DFT results

isolated slab with 4 metal-atom layers built from bulk P42/nmc HfO2 in the (001) orientation, indexed on a 3.6 × 3.6 × 5.2 Å cell, in-plane lattice relaxed, with areas as cut, bare
functional: HSE06 on r2SCAN+rVV10 geometries
remark: not checked against measurements; the film left that phase as it relaxed, and what it became depends on the search; the k-mesh can miss a band edge
ionisation energy (mean of both faces): 9.34 eV
electron affinity (mean of both faces): 3.38 eV
theoretical band gap (counting any surface states): 5.96 eV